rev-vdW-DF2//r2SCAN+rVV10 gives Mo(C6H6)2 adsorbed on a full inhibitor layer of bis(dimethylamino)dimethylsilane (bound by SiMe2(NMe2)2 + H* → SiC4H12N* + C2H7N; 2.1 per nm²) on amorphous SiO2 with 4.1 OH/nm² (1.45 nm² cell) (remark: not checked against measurements; a structure isn't fully relaxed; one patch of a glass that a learned potential made; the slab has a lower form) a molecular ΔE_ads (negative for binding) of -0.68 eV.
r2SCAN+rVV10 gives HfI4 adsorbed on a-Si3N4 slab terminated by NH2 (4.3 nm⁻²) and NH (4.3 nm⁻²) (1.16 nm² cell) (remark: not checked against measurements; includes a surface proton's move; one patch of a glass that a learned potential made; the slab has a lower form) a molecular ΔE_ads (negative for binding) of -2.29 eV.
r2SCAN+rVV10 predicts that tricarbonyl(trimethylenemethane)ruthenium adsorbed on a full inhibitor layer of trimethoxy(propyl)silane (bound by Si(nPr)(OMe)3 → SiC5H13O2* + CH2O* + ½ H2; 2.0 per nm²), less one molecule per cell, on bare tungsten(110) (1.48 nm² cell) (remark: not checked against measurements; the adsorbed molecule has taken so much charge that it has all but reacted; the reference layer relaxed to a lower form) has a molecular ΔE_ads (negative for binding) of -4.55 eV.
r2SCAN+rVV10 predicts that tricarbonyl(1,3-cyclohexadiene)ruthenium adsorbed on a full inhibitor layer of aniline (bound by aniline → C6H6N* + ½ H2; 1.9 per nm²) on bare Ru(0001) (1.57 nm² cell) (remark: not checked against measurements) has a molecular ΔE_ads (negative for binding) of -0.92 eV.
rev-vdW-DF2//r2SCAN+rVV10 gives bis(ethylcyclopentadienyl)ruthenium adsorbed on a full inhibitor layer of butanal (bound by butanal → C4H7O* + ½ H2; 5.6 per nm²) on clean TiN(100) (1.78 nm² cell) (remark: not checked against measurements) a molecular ΔE_ads (negative for binding) of -0.68 eV.
HSE06-D3(BJ)//r2SCAN+rVV10 gives MoO2Cl2 adsorbed on a full inhibitor layer of aniline (bound by aniline + OH* → C6H6N* + H2O; 4.2 per nm²) on amorphous HfO2 with 6.7 OH per nm² (1.19 nm² cell) (remark: not checked against measurements; one patch of a glass that a learned potential made) a molecular ΔE_ads (negative for binding) of -0.58 eV.
rev-vdW-DF2//r2SCAN+rVV10 gives bis(ethylbenzene)molybdenum adsorbed on a full inhibitor layer of butylphosphonic acid (bound by BuPO3H2 → PC4H10O3* + ½ H2; 5.9 per nm²) on bare molybdenum(110) (1.54 nm² cell) (remark: not checked against measurements) a molecular ΔE_ads (negative for binding) of -0.43 eV.
r2SCAN+rVV10 gives bis(diethylamino)silane adsorbed on bare copper(111) (1.48 nm² cell) a molecular ΔE_ads (negative for binding) of -1.79 eV.